Crystal & Symmetry & Method & Result \\
\hline
BeO5Si2 & Pnma, no. 62 & HSE06 & calculated minimum direct energy gap 6.77 eV \\
Al2C5Li2N10Zn & C222, no. 21 & B3LYP & static dielectric constant κ 5.7 \\